Calculated properties

Crystal & Symmetry & Case & Functional & Remark & Result \\
\hline
tetragonal palladium silicide & P4/nmm, #129 & - & r2SCAN+SOC & - & density of states within about 0.2 eV of the Fermi level 0.128 states/eV per atom \\
Cu3AsSe4 & I-42m & +1.5% shear strain between [110] and [001] & MS-B86bl & - & density of states within about 0.2 eV of the Fermi level 0.263 states/eV per atom \\
cubic TiPd$_7$ & Fm$\bar{3}$m, #225 & +1.5% biaxial strain parallel to (001) & HISS & - & density of states within about 0.2 eV of the Fermi level 0.497 states/eV per atom; energy relative to the unstrained cell 4.248 meV/atom; mean in-plane stress, positive in tension 2.840 GPa \\
cubic CaLaZnIn & F$\bar{4}$3m, #216 & - & WC & - & density of states within about 0.2 eV of the Fermi level 0.529 states/eV per atom; mean Fermi velocity 4.194 10⁵ m/s \\
tetragonal GdTi$_2$Mn$_3$ & P4/mmm, #123 & - & r2SCAN+SOC & not the ground state; doubtful & density of states within about 0.2 eV of the Fermi level 1.040 states/eV per atom; largest spin moment on one atom 6.707 μB; largest orbital moment on one atom, in size 0.006 μB \\
rhombohedral SrBaBr$_2$ & R$\bar{3}$m, #166 & - & LDA & - & density of states within about 0.2 eV of the Fermi level 0.834 states/eV per atom; mean Fermi velocity 2.199 10⁵ m/s \\
tetragonal ScRuGa$_5$ & P4/mmm, #123 & - & PBEsol & - & density of states within about 0.2 eV of the Fermi level 0.349 states/eV per atom; shear modulus (Hill average) 49.51 GPa; Young's modulus (Hill average) 128.3 GPa; elastic constant C11 185.1 GPa; elastic constant C12 34.84 GPa; elastic constant C13 85.17 GPa \\
Pd2Si3 & P63/mmc & +2.4% uniaxial strain along [0001], other dimensions held & PBEsol & - & density of states within about 0.2 eV of the Fermi level 0.297 states/eV per atom; energy relative to the unstrained cell 7.345 meV/atom; uniaxial stress, positive in tension 6.011 GPa \\
orthorhombic BaLi$_3$ & Pmmm, #47 & same cell size and shape as BaMg$_3$ & MS-PBEl & doubtful & density of states within about 0.2 eV of the Fermi level 0.786 states/eV per atom; mean Fermi velocity 3.891 10⁵ m/s \\
Hf2CrN3 & Immm & - & r2SCAN & - & density of states within about 0.2 eV of the Fermi level 0.244 states/eV per atom; spin polarisation near the Fermi level -10.18 %; largest spin moment on one atom 2.686 μB \\
tetragonal In$_2$CO & P$\bar{4}$m2, #115 & - & rSCAN & - & density of states within about 0.2 eV of the Fermi level 0.078 states/eV per atom \\
monoclinic TaW$_2$Mo & C2/m, #12 & - & r2SCAN+rVV10+SOC & - & density of states within about 0.2 eV of the Fermi level 0.341 states/eV per atom; mean Fermi velocity 7.512 10⁵ m/s \\
InAl2PBi2 & P3m1 & - & MGGAC & - & density of states within about 0.2 eV of the Fermi level 0.040 states/eV per atom \\
trigonal PbSi$_2$CGe$_2$ & P3m1, #156 & +1% biaxial strain parallel to (11$\bar{2}$0) & WC & - & density of states within about 0.2 eV of the Fermi level 0.063 states/eV per atom; energy relative to the unstrained cell 2.235 meV/atom; mean in-plane stress, positive in tension 1.667 GPa \\
NiAs-type IrSn & P6$_3$/mmc, #194 & under an applied pressure of 1.5 GPa & r2SCAN+SOC & - & density of states within about 0.2 eV of the Fermi level 0.429 states/eV per atom; mean Fermi velocity 6.954 10⁵ m/s \\
trigonal SrLaAg$_2$Ga$_2$ & P$\bar{3}$m1, #164 & - & MS-B86bl & - & density of states within about 0.2 eV of the Fermi level 0.868 states/eV per atom \\
monoclinic Sn$_5$C$_3$Si$_2$ & Cm, #8 & - & PBEsol & - & density of states within about 0.2 eV of the Fermi level 0.138 states/eV per atom \\
tetragonal V$_2$WSi$_2$ & P4/mbm, #127 & - & HSE06 & - & density of states within about 0.2 eV of the Fermi level 0.492 states/eV per atom \\
rhombohedral Cu$_3$Si$_2$ & R$\bar{3}$m, #166 & [0001], [1$\bar{1}$00] shear strain component = +1.12% & HSE06 & - & density of states within about 0.2 eV of the Fermi level 0.237 states/eV per atom; energy relative to the unstrained cell 0.245 meV/atom; shear stress 0.570 GPa \\
tetragonal BaAu$_2$Ga$_2$ & I4/mmm, #139 & - & vdW-DF-cx & - & density of states within about 0.2 eV of the Fermi level 0.572 states/eV per atom \\
B19 TiAu & Pmma & +1% biaxial strain in the (001) plane & PBEsol & doubtful: the average over energy may be far from the value at the Fermi level itself, and can even change the other way & density of states within about 0.2 eV of the Fermi level 1.001 states/eV per atom \\
rhombohedral Zr$_2$In$_2$N & R$\bar{3}$m, #166 & - & r2SCAN & - & density of states within about 0.2 eV of the Fermi level 0.446 states/eV per atom; Drude plasma energy (mean over directions) 4.160 eV; Drude plasma energy (in the basal plane) 4.504 eV; Drude plasma energy (along c) 3.368 eV; resistivity times mean free path, ρλ (mean over directions) 16.88 10⁻¹⁶ Ω m²; resistivity times mean free path, ρλ (in the basal plane) 16.02 10⁻¹⁶ Ω m² \\
PtPdSi4 & P4/mmm & at 10 GPa & r2SCAN+SOC & - & density of states within about 0.2 eV of the Fermi level 0.205 states/eV per atom \\
tetragonal YZrBi & P4/nmm, #129 & - & WC & - & density of states within about 0.2 eV of the Fermi level 0.915 states/eV per atom \\
PtRh & P4/mmm & - & LDA & - & density of states within about 0.2 eV of the Fermi level 1.691 states/eV per atom \\
rhombohedral WSnS$_2$Se$_2$ & R3m, #160 & - & r2SCAN+rVV10 & - & density of states within about 0.2 eV of the Fermi level 0.147 states/eV per atom \\
Sr2CuO2F2 & I4/mmm & - & HSE06 & - & density of states within about 0.2 eV of the Fermi level 0.081 states/eV per atom \\
tetragonal MgCuZn$_2$ & P4/mmm, #123 & - & LDA & - & density of states within about 0.2 eV of the Fermi level 0.231 states/eV per atom; mean Fermi velocity 11.70 10⁵ m/s \\
tetragonal MoTaN & P4/nmm, #129 & - & r2SCAN & - & density of states within about 0.2 eV of the Fermi level 0.475 states/eV per atom; Drude plasma energy (mean over directions) 4.388 eV; Drude plasma energy (in the basal plane) 4.957 eV; Drude plasma energy (along c) 2.938 eV; resistivity times mean free path, ρλ (mean over directions) 12.58 10⁻¹⁶ Ω m²; resistivity times mean free path, ρλ (in the basal plane) 10.19 10⁻¹⁶ Ω m² \\
Mo2CuAl & P4/mmm & - & r2SCAN & - & density of states within about 0.2 eV of the Fermi level 0.452 states/eV per atom; mean Fermi velocity 5.944 10⁵ m/s; Drude plasma energy (mean over directions) 6.125 eV; Drude plasma energy (in the basal plane) 6.698 eV; Drude plasma energy (along c) 4.777 eV; resistivity times mean free path, ρλ (mean over directions) 9.482 10⁻¹⁶ Ω m² \\
orthorhombic CaCu & Cmcm, #63 & same cell size and shape as SrCu & BEEF-vdW & - & density of states within about 0.2 eV of the Fermi level 0.587 states/eV per atom; mean Fermi velocity 5.284 10⁵ m/s \\
tetragonal Ti$_3$Zn$_2$Ga & P4/mmm, #123 & under biaxial strain of +1.5% in the (001) plane, other dimensions fixed & PBEsol & - & density of states within about 0.2 eV of the Fermi level 0.973 states/eV per atom; energy relative to the unstrained cell 5.503 meV/atom; mean in-plane stress, positive in tension 3.701 GPa \\